r2SCAN + SOC run on PdSi3P2 in P1, triclinic, hole-type charge carriers (remark: The undoped crystal's own electrons and holes change the coefficient by 10 μV/K or more up to 10¹⁸ per cm³ at 300 K, up to 10¹⁹ at 600 K and up to 10²⁰ at 900 K, and the second set's often at heavier doping and lower temperature too. Those values, of which some even have their sign reversed, hang on the gap, and on giving electrons and holes the same relaxation time. r2SCAN usually makes a gap too narrow. HSE06 gives these bands a gap of 0.35 eV) finished: Seebeck coefficient at 600 K (doping 1e+18 per cm³) = 0 μV/K
HSE06 + SOC run on AlPSe4 in P-42c, tetragonal, free carriers (electrons) finished: Seebeck coefficient at 600 K (doping 1e+18 per cm³) = -558 μV/K, Seebeck coefficient at 600 K (doping 1e+19 per cm³) = -361 μV/K, Seebeck coefficient at 600 K (doping 1e+20 per cm³) = -176 μV/K, Seebeck coefficient at 600 K (doping 1e+21 per cm³) = -46 μV/K
HSE06 + SOC run on marcasite-type FeSe2 in Pnnm, electrons finished: Seebeck coefficient at 600 K (doping 1e+18 per cm³) = -598 μV/K, Seebeck coefficient at 600 K (doping 1e+19 per cm³) = -401 μV/K, Seebeck coefficient at 600 K (doping 1e+20 per cm³) = -217 μV/K, Seebeck coefficient at 600 K (doping 1e+21 per cm³) = -121 μV/K
HSE06 + SOC run on margarite (CaAl4Si2O12H2), free carriers (electrons) finished: Seebeck coefficient at 600 K (doping 1e+18 per cm³) = -476 μV/K, Seebeck coefficient at 600 K (doping 1e+19 per cm³) = -281 μV/K, Seebeck coefficient at 600 K (doping 1e+20 per cm³) = -110 μV/K
HSE run on SmCuO2 in R-3m, holes finished: Seebeck coefficient at 600 K (doping 1e+18 per cm³) = 825 μV/K, Seebeck coefficient at 600 K (doping 1e+19 per cm³) = 626 μV/K, Seebeck coefficient at 600 K (doping 1e+20 per cm³) = 428 μV/K, Seebeck coefficient at 600 K (doping 1e+21 per cm³) = 230 μV/K
HSE06 + SOC run on NiWP2 in P63/mmc, hexagonal, hole-type charge carriers finished: Seebeck coefficient at 600 K (doping 1e+18 per cm³) = -6 μV/K, Seebeck coefficient at 600 K (doping 1e+19 per cm³) = -5 μV/K, Seebeck coefficient at 600 K (doping 1e+20 per cm³) = -5 μV/K, Seebeck coefficient at 600 K (doping 1e+21 per cm³) = -4 μV/K
HSE06 + SOC run on BaSn2S3 in P21/m, holes finished: Seebeck coefficient at 600 K (doping 1e+21 per cm³) = 31 μV/K
r2SCAN + SOC run on BaLiGe2 in Pnma, orthorhombic, free carriers (electrons) (remark: The undoped crystal's own electrons and holes change the coefficient by 10 μV/K or more up to 10²¹ per cm³ at 300 K, up to 10²¹ at 600 K and up to 10²¹ at 900 K, and the second set's often at heavier doping and lower temperature too. Those values, of which some even have their sign reversed, hang on the overlap, and on giving electrons and holes the same relaxation time. r2SCAN can close a real gap. HSE06 gives these bands no gap) finished: Seebeck coefficient at 600 K (doping 1e+20 per cm³) = 3 μV/K
HSE06 + SOC run on PdK2S2 in Immm, orthorhombic, hole-type charge carriers finished: Seebeck coefficient at 600 K (doping 1e+18 per cm³) = 790 μV/K, Seebeck coefficient at 600 K (doping 1e+19 per cm³) = 592 μV/K, Seebeck coefficient at 600 K (doping 1e+20 per cm³) = 394 μV/K, Seebeck coefficient at 600 K (doping 1e+21 per cm³) = 201 μV/K
HSE06 + SOC run on V2MoO8 in C2/m, holes finished: Seebeck coefficient at 600 K (doping 1e+18 per cm³) = 721 μV/K, Seebeck coefficient at 600 K (doping 1e+19 per cm³) = 583 μV/K, Seebeck coefficient at 600 K (doping 1e+20 per cm³) = 386 μV/K, Seebeck coefficient at 600 K (doping 1e+21 per cm³) = 194 μV/K
HSE06 + SOC run on LuScO3 in P63/mmc, holes finished: Seebeck coefficient at 600 K (doping 1e+18 per cm³) = 729 μV/K, Seebeck coefficient at 600 K (doping 1e+19 per cm³) = 531 μV/K, Seebeck coefficient at 600 K (doping 1e+20 per cm³) = 336 μV/K, Seebeck coefficient at 600 K (doping 1e+21 per cm³) = 164 μV/K
HSE06 + SOC run on TaSe3 in P21/m, holes finished: Seebeck coefficient at 600 K (doping 1e+18 per cm³) = 19 μV/K
HSE06 + SOC run on Zn3Sb4O6F6 in I-43m, cubic, hole-type charge carriers finished: Seebeck coefficient at 600 K (doping 1e+18 per cm³) = 800 μV/K, Seebeck coefficient at 600 K (doping 1e+19 per cm³) = 602 μV/K, Seebeck coefficient at 600 K (doping 1e+20 per cm³) = 403 μV/K, Seebeck coefficient at 600 K (doping 1e+21 per cm³) = 205 μV/K
r2SCAN + SOC run on Ni3Ti-type Pt3Hf, free carriers (electrons) (remark: The undoped crystal's own electrons and holes change the coefficient by 10 μV/K or more up to 10²¹ per cm³ at 300 K, up to 10²¹ at 600 K and up to 10²¹ at 900 K, and the second set's often at heavier doping and lower temperature too. Those values hang on the overlap, and on giving electrons and holes the same relaxation time) finished: Seebeck coefficient at 600 K (doping 1e+18 per cm³) = -9 μV/K
HSE06 + SOC run on Li2Sb in P-62c, hexagonal, hole-type charge carriers finished: Seebeck coefficient at 600 K (doping 1e+19 per cm³) = 8 μV/K, Seebeck coefficient at 600 K (doping 1e+21 per cm³) = 0 μV/K
HSE06 + SOC run on AgCuIn2Se4 in I-42m, holes finished: Seebeck coefficient at 600 K (doping 1e+18 per cm³) = 592 μV/K, Seebeck coefficient at 600 K (doping 1e+19 per cm³) = 411 μV/K, Seebeck coefficient at 600 K (doping 1e+20 per cm³) = 228 μV/K, Seebeck coefficient at 600 K (doping 1e+21 per cm³) = 101 μV/K
r2SCAN + SOC run on Ba2ZnSbP in P21/m, holes (remark: The undoped crystal's own electrons and holes change the coefficient by 10 μV/K or more up to 10¹⁸ per cm³ at 600 K and up to 10¹⁹ at 900 K, and the second set's often at heavier doping and lower temperature too. Those values hang on the gap, and on giving electrons and holes the same relaxation time. r2SCAN usually makes a gap too narrow. HSE06 gives these bands a gap of 0.92 eV) finished: Seebeck coefficient at 600 K (doping 1e+21 per cm³) = 2 μV/K
r2SCAN + SOC run on LaAs2P3 in P21/m, monoclinic, hole-type charge carriers (remark: The undoped crystal's own electrons and holes change the coefficient by 10 μV/K or more up to 10²⁰ per cm³ at 300 K, up to 10²⁰ at 600 K and up to 10²⁰ at 900 K, and the second set's often at heavier doping and lower temperature too. Those values, of which some even have their sign reversed, hang on the overlap, and on giving electrons and holes the same relaxation time. r2SCAN can close a real gap. HSE06 gives these bands a gap of 0.09 eV) finished: Seebeck coefficient at 600 K (doping 1e+18 per cm³) = -1 μV/K
r2SCAN + SOC run on TlAu3Rb2 in Pmma, orthorhombic, hole-type charge carriers (remark: The undoped crystal's own electrons and holes change the coefficient by 10 μV/K or more up to 10²⁰ per cm³ at 300 K, up to 10²⁰ at 600 K and up to 10²¹ at 900 K, and the second set's often at heavier doping and lower temperature too. Those values, of which some even have their sign reversed, hang on the overlap, and on giving electrons and holes the same relaxation time. r2SCAN can close a real gap. HSE06 gives these bands no gap) finished: Seebeck coefficient at 600 K (doping 1e+18 per cm³) = -5 μV/K
r2SCAN + SOC run on Sr2SnS3F2 in Pnma, holes finished: Seebeck coefficient at 600 K (doping 1e+18 per cm³) = 736 μV/K, Seebeck coefficient at 600 K (doping 1e+19 per cm³) = 538 μV/K, Seebeck coefficient at 600 K (doping 1e+20 per cm³) = 343 μV/K, Seebeck coefficient at 600 K (doping 1e+21 per cm³) = 169 μV/K
r2SCAN + SOC run on Bi2Ge2Te5 in R3m, rhombohedral, hole-type charge carriers (remark: The undoped crystal's own electrons and holes change the coefficient by 10 μV/K or more up to 10¹⁹ per cm³ at 300 K, up to 10²⁰ at 600 K and up to 10²⁰ at 900 K, and the second set's often at heavier doping and lower temperature too. Those values, of which some even have their sign reversed, hang on the overlap, and on giving electrons and holes the same relaxation time. r2SCAN can close a real gap. HSE06 gives these bands no gap) finished: Seebeck coefficient at 600 K (doping 1e+18 per cm³) = -4 μV/K
HSE06 + SOC run on BaTeSe in Imm2, orthorhombic, free carriers (electrons) finished: Seebeck coefficient at 600 K (doping 1e+19 per cm³) = -8 μV/K, Seebeck coefficient at 600 K (doping 1e+21 per cm³) = 0 μV/K
HSE run on HoRh3C in Pm-3m, holes finished: Seebeck coefficient at 600 K (doping 1e+18 per cm³) = 5 μV/K
HSE06 + SOC run on CuP10 in P-1, triclinic, free carriers (electrons) finished: Seebeck coefficient at 600 K (doping 1e+21 per cm³) = -69 μV/K
r2SCAN + SOC run on AlBa3Sb3 in Cmce, orthorhombic, free carriers (electrons) (remark: The undoped crystal's own electrons and holes change the coefficient by 10 μV/K or more up to 10¹⁸ per cm³ at 600 K and up to 10¹⁹ at 900 K, and the second set's often at heavier doping and lower temperature too. Those values hang on the gap, and on giving electrons and holes the same relaxation time. r2SCAN usually makes a gap too narrow. HSE06 gives these bands a gap of 0.80 eV) finished: Seebeck coefficient at 600 K (doping 1e+21 per cm³) = -61 μV/K
HSE06 + SOC run on Al4ZnO7 in C2/c, monoclinic, hole-type charge carriers (remark: The holes are so heavy that they may hop rather than move in bands, which the calculation assumes) finished: Seebeck coefficient at 600 K (doping 1e+21 per cm³) = 230 μV/K
HSE06 + SOC run on MgLaB3O7 in Cmme, orthorhombic, hole-type charge carriers finished: Seebeck coefficient at 600 K (doping 1e+18 per cm³) = 834 μV/K, Seebeck coefficient at 600 K (doping 1e+19 per cm³) = 635 μV/K, Seebeck coefficient at 600 K (doping 1e+20 per cm³) = 438 μV/K, Seebeck coefficient at 600 K (doping 1e+21 per cm³) = 246 μV/K
HSE06 + SOC run on PtFeTi2Sb2 in I-42d, tetragonal, free carriers (electrons) finished: Seebeck coefficient at 600 K (doping 1e+18 per cm³) = -798 μV/K, Seebeck coefficient at 600 K (doping 1e+19 per cm³) = -600 μV/K, Seebeck coefficient at 600 K (doping 1e+20 per cm³) = -402 μV/K, Seebeck coefficient at 600 K (doping 1e+21 per cm³) = -211 μV/K
HSE06 + SOC run on NaBC6H3F5 in P21, monoclinic, free carriers (electrons) finished: Seebeck coefficient at 600 K (doping 1e+21 per cm³) = -34 μV/K
HSE06 + SOC run on half-Heusler PtTiGe in F-43m, cubic, hole-type charge carriers finished: Seebeck coefficient at 600 K (doping 1e+18 per cm³) = 688 μV/K, Seebeck coefficient at 600 K (doping 1e+19 per cm³) = 490 μV/K, Seebeck coefficient at 600 K (doping 1e+20 per cm³) = 296 μV/K, Seebeck coefficient at 600 K (doping 1e+21 per cm³) = 127 μV/K
HSE06 + SOC run on SrBa3Si2O8 in P-3m1, trigonal, free carriers (electrons) finished: Seebeck coefficient at 600 K (doping 1e+18 per cm³) = -542 μV/K, Seebeck coefficient at 600 K (doping 1e+19 per cm³) = -351 μV/K, Seebeck coefficient at 600 K (doping 1e+20 per cm³) = -208 μV/K, Seebeck coefficient at 600 K (doping 1e+21 per cm³) = -111 μV/K
HSE06 + SOC run on Sb2SiTe4 in R-3m, rhombohedral, hole-type charge carriers finished: Seebeck coefficient at 600 K (doping 1e+18 per cm³) = 114 μV/K